With SevenNet-l3i5+D3(BJ) (machine-learned potential), we obtain for Sr$_{2}$OBr$_{2}$ (Ibam) a volume per atom of 27.3 Å³/atom.
With OFR2, we obtain for AlBNP (Pmm2) (-1.2% uniaxial strain along [001]) a DOS within ~0.2 eV of E$_{F}$ of 0.158 states/eV per atom, an average electron speed at the Fermi level of 8.631 10⁵ m/s, a strain energy of 1.083 meV per atom and a σ (uniaxial, tension positive) of -2.328 GPa.